Calculated properties

With HSE06, we obtain for NaMg₂AlS₄ (space group I4̄2m, no. 121) (remark: doubtful) a directional harmonic mean hole mass ⟨1/mh*⟩⁻¹ of 1.818 m₀.
Calculations on a two-dimensional (2D) nanosheet of InGeTe₃ (space group P3̄1m, no. 162) (1 monolayer) with r2SCAN+D3(BJ) (remark: doubtful) yield a directional harmonic mean hole mass ⟨1/mh*⟩⁻¹ of 0.276 m₀.
Calculations on Mg₂Hg₄Se₅S (space group P1, no. 1) with HSE06 yield a directional harmonic mean hole mass ⟨1/mh*⟩⁻¹ of 0.240 m₀ and a MgHg₂S₃–MgHg₂Se₃ mixing energy (Cm endmembers as reference) of 3.658 meV atom⁻¹.
Calculations on ordered Na₀.₂₅Li₀.₇₅AuBr₂ (space group R3̄m, no. 166) with PBEsol+D3 (remark: doubtful: it relaxed to a cell whose proportions differ from the given one's by over 8%) yield a directional harmonic mean hole mass ⟨1/mh*⟩⁻¹ of 1.080 m₀.
Calculations on ordered ZnS₀.₈Te₀.₂ (space group I4̄, no. 82) with PBEsol yield a directional harmonic mean hole mass ⟨1/mh*⟩⁻¹ of 0.347 m₀, a VRH shear modulus G of 32.03 GPa, a Hill Young's modulus EH of 83.58 GPa, a C11 of 106.8 GPa and a C12 of 49.16 GPa.
Calculations on LaSc₃Al₄O₁₂ (space group Im3̄m, no. 229) with r2SCAN yield a directional harmonic mean hole mass ⟨1/mh*⟩⁻¹ of 0.720 m₀.
With PBEsol, we obtain for B₂NP (space group Pmn2₁, no. 31) (remark: doubtful: the gap is so narrow that the bands may be inverted) a directional harmonic mean hole mass ⟨1/mh*⟩⁻¹ of 0.370 m₀.
With r2SCAN, we obtain for MgSn₂Pb₂Se₅ (space group Cm, no. 8) a directional harmonic mean hole mass ⟨1/mh*⟩⁻¹ of 0.177 m₀ and a MgPb₄Se₅–MgSn₄Se₅ mixing energy (C2/m endmembers as reference) of 0.259 meV atom⁻¹.
Calculations on Pd₂OCl₂ (space group I4₁/amd, no. 141) with HSE06 yield a directional harmonic mean hole mass ⟨1/mh*⟩⁻¹ of 1.583 m₀.
With r2SCAN, we obtain for In₄Hf₃O₁₂ (space group P1, no. 1) (remark: doubtful) a directional harmonic mean hole mass ⟨1/mh*⟩⁻¹ of 2.459 m₀.
Calculations on Sr₂CaV₂O₈ (space group Cm, no. 8) with HSE06 (remark: doubtful: two programs disagree under PBEsol) yield a directional harmonic mean hole mass ⟨1/mh*⟩⁻¹ of 2.458 m₀.
With r2SCAN, we obtain for RbNiInCl₆ (space group P312, no. 149) (remark: doubtful) a directional harmonic mean hole mass ⟨1/mh*⟩⁻¹ of 3.565 m₀.